When an O atom (bonded to 4 In; 3.44 Å from the defect) at an O vacancy with one H 2.5 Å away (charge -1; as H on metal; the missing O was bonded to 3 In; the metals nearest to the vacant site are In at 1.9 Å, In at 2.2 Å, In at 2.4 Å, In at 2.5 Å and Ga at 3.6 Å) in In-Ga-Zn oxide (amorphous, 5:1:6 metal atomic ratio) is calculated with r2SCAN meta-GGA (remark: such values missed their lab check; a learned potential made the glass; it may ionize in a larger cell; metals trap two of the electrons, and in HSE06 such forms are almost never as stable as charge +1; includes a lasting rearrangement of the glass), the ¹⁷O QCC (C_Q) is 2.29 MHz and the electric-field-gradient (EFG) asymmetry η is 0.73.

We ran r2SCAN meta-GGA on interstitial F near the interface of amorphous HfO2 on amorphous In3GaZn2O8 (0.6 Å into the amorphous HfO2 from interface 2, bonded to 1 Hf at charge +1, bonded to 2 Hf at charge -1) (remark: one site in one model; includes a wider rearrangement of the stack; involves a charge at which the stack's own anions bond to each other; not converged with the cell's size; the same calculation in HSE06 missed its lab check) and found that its thermodynamic charge-state transition energy (+1/-1) measured from the valence band top of amorphous In3GaZn2O8 is 0.40 eV.

When polar orthorhombic (Pca21) HfO2 with La on 6.25% of the cation sites and compensating vacancies on 1.56% of the O sites ((001) film at +2% biaxial strain, one quasi-random Hf30La2O63 cell, uniform polarization reversal with oxygen crossing the cation planes, through Pbcm) is calculated with DFT (PBEsol) (remark: the same calculation in r2SCAN+rVV10 missed its lab check; real films switch at far lower fields), the intrinsic Ec from the steepest slope of the path (forward) is 16.9 MV/cm and the intrinsic coercive field from the maximum slope of the switching path, backward is 16.9 MV/cm.

When the O atom (of those within 4 Å) whose 1s level changes most at an O vacancy (charge 0) in amorphous indium zinc oxide with an atomic In:Zn ratio of 5:1 is calculated with LAK with a full core hole on r2SCAN geometries (remark: such values missed their lab check; a learned potential made the glass; most sites may ionize in a larger cell; some sites aren't minima in HSE06; some sites include a lasting rearrangement of the glass), the O K-edge absorption centroid shift relative to the same atom without the defect, averaged over 21 sites is -0.02 eV, the defect-induced shift of the O K-edge XAS centroid for the same atom (lowest of 21 sites) is -0.50 eV, the defect-induced shift of the O K-edge XAS centroid for the same atom (highest of 21 sites) is 0.42 eV, the site-to-site variation in the centroid shift of the oxygen K-edge absorption spectrum (1σ, 21 sites) is 0.26 eV, the 3-site average of the K-edge NEXAFS centroid shift for O bonded to 2 In and 2 Zn, with respect to the same atom in the defect-free cell is 0.02 eV and the O K-edge XAS centroid shift versus the same atom in the defect-free cell, averaged over 4 sites with 3 In neighbours is 0.14 eV.

We ran harmonic transition-state theory on RPBE//rev-vdW-DF2 on the surface reaction SiH3CH3* → SiH2CH3* + H* on silicon-terminated Mo3Si(110) precovered with 3.7 PF3/nm² (supercell area of 1.35 nm²) (remark: the layer rearranges into a higher form than its reference, and a lower one may exist; the saddle has no imaginary mode on a rigid slab) and found that its log10(k_rev/s⁻¹) at 300 °C, per site at unit coverages is 10.6.

We ran RPBE//rev-vdW-DF2 on Rh(MeCp)(chd) adsorbed on Rh(111) precovered with 7.6 O per nm² (1.57 nm² cell, chd: 1,3-cyclohexadiene) (remark: the same calculation in rev-vdW-DF2 missed its lab check on clean surfaces; includes a transfer of charge that depends on the cell, and is probably overstated; the layer has a lower arrangement that the search missed; the search may have missed a lower arrangement of the layer) and found that its binding energy to the surface (negative if bound) is 0.09 eV.

We ran r2SCAN+rVV10 on a single Ir adatom on graphene with its in-plane lattice constant expanded by 1.5% in both directions (remark: this method missed its lab check on barriers) and found that its Ed (hopping, easiest direction) is 0.072 eV.

We ran HSE06 hybrid DFT on the phosphorus–cadmium complex (P_{N}–Cd_{Ga}) in GaN (gallium nitride) (minimum-energy configuration at every charge state) (remark: the pair may not be bound; its two charges lie on unlike sites or axes; not checked against measurements) and found that its ε(0/−) − Ev is 1.34 eV, its pressure dependence of the (0/-1) level above EV, d(ET − EV)/dP is 8 meV/GPa and its pressure coefficient of the depth of the (0/-1) charge transition level below the conduction band edge is 30 meV/GPa.

When Sc_Si at the C-core 90° Shockley partial in the basal plane of SiC (silicon carbide) (P63mc, No. 186) (4H polytype, Burgers vector 1/3⟨1-100⟩, line along ⟨11-20⟩, glide plane (0001), core structure: glide set, with the single-period reconstruction, one defect per 12.3 Å of line) is calculated with HSE06 on r2SCAN geometries (remark: the same calculation in r2SCAN missed its lab check in Si), the binding energy to the dislocation in charge state -1 (positive = attractive) is 1.16 eV and the binding energy to the dislocation in charge state 0 (positive = attractive) is 2.08 eV.

We ran ωB97X-D3(BJ) on the TS of the protolysis MoF5(g) + CH3OH(g) → Mo(CH3O)F4(g) + HF(g) (on the doublet potential energy surface) and found that its bond-forming H···F distance is 1.11 Å and its BO_Mayer(H–F) of the forming bond is 0.56.

When the reaction Zr(CH3NCH2)(N(CH3)2)2(Cp)* → Zr(N(CH3)2)2(Cp)* + CH3NCH2* on Al-terminated D023-ZrAl3(110) is calculated with RPBE//rev-vdW-DF2, the energy barrier for the surface reaction from the adsorbed initial state is 0.88 eV.

When a near-interface Si dangling bond with Si-Ge, Si-O and Si-Si back bonds in the stack of SiO2 on Si0.5Ge0.5(001) biaxially strained to match Si (0.7 Å into the Si0.5Ge0.5 from interface 2, total charge 0, reaction: Si-H + HF → Si-F + H2) is calculated with HSE06 hybrid DFT (remark: one path at one site in one model; the products have a lower arrangement; not checked against measurements), the EFS relative to isolated neutral passivated site + HF(g) is -0.11 eV.

When N on O's site in amorphous Ga-Zn oxide (Ga:Zn = 2:1) (at an O site originally bonded to Ga at 1.83 Å, Ga at 1.84 Å, Zn at 2.02 Å, Fermi level at the conduction band minimum, against ½N2 and ½O2) is calculated with r2SCAN meta-GGA (remark: a learned potential made the glass; not checked against measurements, and a related check on crystals missed; a single hole may be bound too weakly; one site in one model), the formation energy at charge 0 is 4.46 eV.

We ran PW6B95-D3(BJ)//ωB97X-D3(BJ) on the product complex of the gas-phase oxygen transfer Rh(MeCp) + N2O → RhO(MeCp) + N2 (triplet) (remark: not checked against measurements) and found that its H(298 K) − ΣH(free reactants, 298 K) is -232.5 kJ mol⁻¹.

When the reaction SiH3Cl* → SiH3* + Cl* on Ni/Si-terminated NiSi(111) precovered with 1.9 (EtCp) per nm² (1.54 nm² cell) is calculated with harmonic transition-state theory on optB88-vdW//rev-vdW-DF2 (remark: the same calculation in rev-vdW-DF2 missed its lab check on clean surfaces' barriers; an adsorbed state may be short-lived), the log10(k1/s⁻¹), forward step, T = 200 °C is 10.3, the log10(k1/s⁻¹), forward step, T = 300 °C is 10.6 and the log10(k1/s⁻¹), forward step, T = 400 °C is 10.8.

We ran HISS on an O vacancy with 2 N in place of 2 O beside it near the interface of amorphous HfO2 on amorphous In2O3 (0.6 Å into the amorphous In2O3 from interface 1) (remark: one site in one model; a lower state of another sort isn't counted; a lower structure may be missing; includes a wider rearrangement of the stack; an unsure charge correction; not checked against measurements) and found that its E_pass (N2 and O2 molecular references, < 0 if exothermic) at EF = E_midgap of amorphous In2O3 is 2.63 eV.